First-principles data

## unpassivated (010) face of β-Ga₂O₃, ordered monolayer of the sulfonic acid C18H38O3S (R-SO3H → RSO3* + H*, R = octadecyl, H* on a surface anion), 1.46 molecules per nm², 1 per cell
optB88-vdW on rev-vdW-DF2 geometries results
remark: not checked against measurements; the uncoated surface has a lower, rebuilt form
reaction energy per molecule relative to the uncoated surface and gas-phase molecules (negative = favorable): -5.38 eV

## OH-terminated bixbyite In₂O₃(111) with a bridging OH density of 3.4 nm⁻², surface In atom (bonded to 5 O, and to N of the adsorbate; 1.3 Å below the adsorbate-free surface's top heavy atom; one of 2 alike) beside the adsorbed product of the step OH* + NH3 → NH2* + H2O, coverage 0.56 per nm²
PBEsol ΔSCF on r2SCAN+rVV10 geometries results
remark: its calibration, in a metal, may not carry over; the product may have lower forms
In 3d5/2 BE (vs. E_vac of the adsorbate-free surface, one-point calibration to experiment): 448.32 eV

## amorphous In-Zn-O with In:Zn = 2:1, O atom (neighbours Zn at 1.97 Å (which has 4 O), In at 2.09 Å (3 O), In at 2.31 Å (6 O), In at 2.40 Å (5 O); 3.37 Å from the defect) at an O vacancy with one H 2.7 Å away (charge 0; as H on metal; the missing O was bonded to 3 In; the metals nearest to the vacant site are In at 1.7 Å, Zn at 2.4 Å, In at 2.5 Å, Zn at 2.5 Å and Zn at 3.2 Å)
r²SCAN results
remark: not checked against measurements; a learned potential made the glass; the structure isn't a minimum in HSE06; it may ionize in a larger cell; this form is never the stable one in HSE06
¹⁷O a_iso: -25.4 MHz
smallest-magnitude ¹⁷O A-tensor principal component: -12.7 MHz
intermediate-magnitude ¹⁷O A-tensor principal component: -12.8 MHz
¹⁷O hyperfine coupling A_zz (largest-magnitude principal value): -50.7 MHz

## CH₃CHCH₃* → CH₃CCH₃* + H* on θ-CuAl₂(101) (Al/Cu-terminated)
RPBE//rev-vdW-DF2 results
remark: not checked against measurements
reaction energy E_rxn, non-interacting separate adsorbates: 0.76 eV